Computed values

Within r²SCAN + spin-orbit coupling, Sr2LaF7 [R3m] is found to have a spin splitting of the valence band of 4 meV and a conduction-band spin splitting Δc of 48 meV. Ca₅Au₂Ge [I4/mcm, #140] was studied in r²SCAN, where its reflectance (λ = 450 nm) equals 49 %, its reflectance (λ = 550 nm) equals 54 %, its reflectance (λ = 633 nm) equals 55 % and its reflectance (λ = 650 nm) equals 54 %. BaNi₄In₆ [I-42m, #121] was studied in r²SCAN, where its ωp equals 1.34 eV, its RMS Fermi velocity equals 1.79 ×10⁵ m/s, its ρ0λ product equals 55.4 ×10⁻¹⁶ Ω m², its lowest plasma frequency ωp equals 1.19 eV, its ħω_p (max) equals 1.40 eV and its ρλ along the most favorable axis equals 51.5 ×10⁻¹⁶ Ω m². Within r²SCAN+rVV10, BaSnAs [P4/nmm] is found to have an ωp of 3.70 eV, an RMS Fermi velocity of 6.95 ×10⁵ m/s, a ρ0λ product of 28.5 ×10⁻¹⁶ Ω m², a lowest plasma frequency ωp of 2.03 eV, a ħω_p (max) of 4.30 eV and a ρλ along the most favorable axis of 22.6 ×10⁻¹⁶ Ω m².